## CuAc2O4 (Pbcm)
r²SCAN results
density: 9.06 g/cm³
energy above competing phases: 22 meV/atom
cohesive energy: 5.99 eV/atom

## Lu3AlN (Pm-3m)
r²SCAN results
density: 9.60 g/cm³
energy above competing phases: -34 meV/atom
cohesive energy: 5.33 eV/atom
states at Fermi level: 0.38 per eV per atom

## Sn2PdCoTe2 (P21/c)
r²SCAN results
density: 8.23 g/cm³
energy above competing phases: 66 meV/atom
cohesive energy: 3.57 eV/atom
states at Fermi level: 0.31 per eV per atom

## AgIn7Ga8Al16O48 (P2)
HSE results
density: 4.77 g/cm³

## Ta2Ba5O9I2 (P63/mmc)
r²SCAN results
density: 5.74 g/cm³
energy above competing phases: -21 meV/atom
cohesive energy: 6.09 eV/atom

## Ba3Sn2O7 (I4/mmm)
r²SCAN results
density: 6.82 g/cm³
energy above competing phases: -1 meV/atom
cohesive energy: 5.26 eV/atom

## TaSr2O3N (Imm2)
r²SCAN results
density: 6.70 g/cm³
cohesive energy: 6.30 eV/atom

## Hf12K6N17 (P2/m)
r²SCAN results
density: 8.67 g/cm³
energy above competing phases: 64 meV/atom
cohesive energy: 6.19 eV/atom
states at Fermi level: 0.19 per eV per atom

## Si8O17 (Pmm2)
r²SCAN results
density: 1.47 g/cm³
energy above competing phases: 47 meV/atom
cohesive energy: 6.28 eV/atom

## Cd16PdTe16 (I-43m)
r²SCAN results
density: 5.80 g/cm³
energy above competing phases: 43 meV/atom
cohesive energy: 2.26 eV/atom

## MnNiF8 (I-4)
r²SCAN+rVV10 results
density: 4.02 g/cm³
energy above competing phases: 2 meV/atom
cohesive energy: 3.65 eV/atom

## Ti11NiO24 (Pmma)
r²SCAN results
density: 4.35 g/cm³
energy above competing phases: 35 meV/atom
cohesive energy: 6.54 eV/atom

## Zr4NaN6 (Cmcm)
r²SCAN results
density: 5.36 g/cm³
energy above competing phases: 194 meV/atom
cohesive energy: 6.22 eV/atom

## Al2BeSiN4 (Pc)
r²SCAN results
density: 3.27 g/cm³
energy above competing phases: 20 meV/atom
cohesive energy: 5.85 eV/atom

## Zr2SiAsSe2 (P-4m2)
r²SCAN results
density: 6.40 g/cm³
energy above competing phases: 45 meV/atom
cohesive energy: 5.19 eV/atom
states at Fermi level: 0.33 per eV per atom

## Sc5ZnSb3 (P63/mcm)
r²SCAN+rVV10 results
density: 5.70 g/cm³
energy above competing phases: 38 meV/atom
cohesive energy: 4.34 eV/atom
states at Fermi level: 0.73 per eV per atom

## AlGa2Se3 (P-31m)
r²SCAN+rVV10 results
density: 4.50 g/cm³
energy above competing phases: 38 meV/atom
cohesive energy: 3.70 eV/atom

## ScCo4Si2 (P42/mnm)
r²SCAN results
density: 6.35 g/cm³
cohesive energy: 5.06 eV/atom
states at Fermi level: 0.661 per eV per atom

## Ti4KO6 (P21/m)
r²SCAN results
density: 3.93 g/cm³
energy above competing phases: 91 meV/atom
cohesive energy: 6.18 eV/atom
states at Fermi level: 0.21 per eV per atom

## AlZr2O8As (I-4)
r²SCAN results
density: 5.51 g/cm³
energy above competing phases: 24 meV/atom
cohesive energy: 6.31 eV/atom

## MoW2ZrScC5 (Pmn21)
r²SCAN results
density: 9.92 g/cm³
states at Fermi level: 0.38 per eV per atom

## ZnBeS2 (I-42d)
r²SCAN results
density: 3.42 g/cm³
energy above competing phases: 13 meV/atom
cohesive energy: 3.88 eV/atom

## NbRbTeO6 (Imma)
r²SCAN+rVV10 results
density: 4.93 g/cm³
energy above competing phases: -90 meV/atom
cohesive energy: 5.13 eV/atom

## dysprosium niobate (DyNbO4) (I41/a)
r²SCAN results
density: 7.17 g/cm³
energy above competing phases: -111 meV/atom

## Zr15Pd2Mg31O64 (P1)
r²SCAN results
density: 3.88 g/cm³

## Tl12Si5O16 (I23)
r²SCAN results
density: 6.99 g/cm³
energy above competing phases: 130 meV/atom
cohesive energy: 4.55 eV/atom

## tetragonal thulium pyrogermanate
HSE results
density: 7.11 g/cm³
energy above competing phases: -43 meV/atom

## inverse perovskite Ba3SiO
r²SCAN results
density: 4.90 g/cm³
energy above competing phases: -28 meV/atom
cohesive energy: 4.13 eV/atom

## HgAl2S4 (Fd-3m)
r²SCAN results
density: 4.63 g/cm³
energy above competing phases: 19 meV/atom
cohesive energy: 3.75 eV/atom
lab value: density = 4.68 g/cm³ (spinel, metastable high-pressure phase, X-ray density)

## TaZn2Ag3O6 (C2/m)
r²SCAN results
density: 7.78 g/cm³
energy above competing phases: 8 meV/atom
cohesive energy: 4.55 eV/atom

## Cu2Co2Te5Se (Pmmn)
r²SCAN results
density: 7.12 g/cm³
energy above competing phases: 86 meV/atom
cohesive energy: 3.20 eV/atom
states at Fermi level: 0.36 per eV per atom

## La16OTe31 (Cm)
r²SCAN results
density: 6.57 g/cm³
energy above competing phases: 46 meV/atom
cohesive energy: 4.49 eV/atom